At the transition-state theory on ωB97M-V//PBE0-D3(BJ) level, the gas-phase reaction GeMe3(vinyl) → GeHMe3 + C2H2 (remark: not checked against measurements) shows a lg(k∞/s⁻¹) at T = 200 °C of -26.0, a lg(k∞/s⁻¹) at T = 300 °C of -19.1 and a lg(k∞/s⁻¹) at T = 400 °C of -14.2.
According to transition-state theory on r²SCAN-D4//PBE0-D3(BJ), the gas-phase reaction AlMe2(NiPr2) → AlMe2(NHiPr) + propene (remark: not checked against measurements) has a lg(k∞/s⁻¹) at T = 200 °C of -16.4, a lg(k∞/s⁻¹) at T = 300 °C of -11.2 and a lg(k∞/s⁻¹) at T = 400 °C of -7.5.
At the transition-state theory on CCSD(T)//ωB97M-V level, the gas-phase reaction TaEt5 → TaHEt4 + C2H4 (remark: not checked against measurements; the saddle lies below the separated products) shows a lg(k∞/s⁻¹) at T = 200 °C of 2.0, a lg(k∞/s⁻¹) at T = 300 °C of 3.9 and a lg(k∞/s⁻¹) at T = 400 °C of 5.2.
According to transition-state theory on CCSD(T)//PBE0-D3(BJ), the gas-phase reaction In(nPr)Cl2 → InHCl2 + propene (remark: not checked against measurements) has a lg(k∞/s⁻¹) at T = 200 °C of -8.9, a lg(k∞/s⁻¹) at T = 300 °C of -5.0 and a lg(k∞/s⁻¹) at T = 400 °C of -2.3.
At the transition-state theory on r²SCAN-D4//PBE0-D3(BJ) level, the gas-phase reaction P(NHtBu)3 → P(NH2)(NHtBu)2 + Me2C=CH2 (remark: not checked against measurements) shows a lg(k∞/s⁻¹) at T = 200 °C of -16.8, a lg(k∞/s⁻¹) at T = 300 °C of -11.5 and a lg(k∞/s⁻¹) at T = 400 °C of -7.7.
At the transition-state theory on ωB97M(2)//PBE0-D3(BJ) level, the gas-phase reaction GaMe2(NEtMe) → GaMe2(NHMe) + C2H4 (remark: not checked against measurements) shows a lg(k∞/s⁻¹) at T = 200 °C of -18.6, a lg(k∞/s⁻¹) at T = 300 °C of -13.0 and a lg(k∞/s⁻¹) at T = 400 °C of -9.0.
At the transition-state theory on r²SCAN-D4//PBE0-D3(BJ) level, the gas-phase reaction S(OiPr)2 → SH(OiPr) + Me2CO (remark: not checked against measurements) shows a lg(k∞/s⁻¹) at T = 200 °C of -6.6, a lg(k∞/s⁻¹) at T = 300 °C of -3.0 and a lg(k∞/s⁻¹) at T = 400 °C of -0.5.
According to transition-state theory on ωB97M(2)//ωB97M-V, the gas-phase reaction BMe2(nPr) → BHMe2 + propene (remark: not checked against measurements) has a lg(k∞/s⁻¹) at T = 200 °C of -2.9, a lg(k∞/s⁻¹) at T = 300 °C of -0.2 and a lg(k∞/s⁻¹) at T = 400 °C of 1.7.
At the transition-state theory on ωB97M-V//PBE0-D3(BJ) level, the gas-phase reaction GaH2(iBu) → GaH + isobutane (remark: not checked against measurements) shows a lg(k∞/s⁻¹) at T = 200 °C of -16.5, a lg(k∞/s⁻¹) at T = 300 °C of -11.2 and a lg(k∞/s⁻¹) at T = 400 °C of -7.5.
According to transition-state theory on ωB97M-V//PBE0-D3(BJ), the gas-phase reaction AlMe2(vinyl) → AlHMe2 + C2H2 (remark: not checked against measurements) has a lg(k∞/s⁻¹) at T = 200 °C of -8.8, a lg(k∞/s⁻¹) at T = 300 °C of -4.9 and a lg(k∞/s⁻¹) at T = 400 °C of -2.2.
According to transition-state theory on PBE0-D3(BJ), the gas-phase reaction ZnEt2 → ZnHEt + C2H4 (remark: not checked against measurements) has a lg(k∞/s⁻¹) at T = 200 °C of -8.2, a lg(k∞/s⁻¹) at T = 300 °C of -4.5 and a lg(k∞/s⁻¹) at T = 400 °C of -1.9.
According to transition-state theory on CCSD(T)//PBE0-D3(BJ), the gas-phase reaction VO(NMe2)3 → V(O)H(NMe2)2 + MeN=CH2 (remark: not checked against measurements) has a lg(k∞/s⁻¹) at T = 200 °C of -10.1, a lg(k∞/s⁻¹) at T = 300 °C of -6.0 and a lg(k∞/s⁻¹) at T = 400 °C of -3.1.